First-principles data

We ran hybrid DFT (HSE06) on Ba2ScZrO6 in Fm-3m and found that its density of states within about 0.4 eV of the Fermi level is 0.531 states/eV per atom.

When Y6AsSb5 in C2/m is calculated with mTASK, the density of states within about 0.4 eV of the Fermi level is 0.057 states/eV per atom.

We ran r2SCAN+SOC on the Ta_Nb defect (next to 2 Mo, 4 Nb and 2 W) in Nb2WMo4 in Fmm2 (25% Ta doping) and found that its density of states within about 0.4 eV of the Fermi level is 0.558 states/eV per atom.

When CsMnBiCl6 in P312 is calculated with hybrid DFT (HSE06), the energy of formation is -1.52 eV/atom.

We ran DFT-PBEsol on BaLaAu4 in P6/mmm and found that its energy of formation is -0.74 eV/atom.

We ran BLYP on CaIrO3 (calcium iridate) in Cmcm and found that its spin polarisation near the Fermi level is -7.31 %.

When the V_Sc^{0} defect (site 3 of 3) in Sc6AlN7 in C2/m (42-atom supercell, referenced to the pure elements) is calculated with DFT (r2SCAN), the defect formation energy is 9.94 eV.

When the (001) Mg2Pd2Ga3 surface in C2/m (12.4 Å thick film) is calculated with WC, the theoretical band gap is 0.00 eV.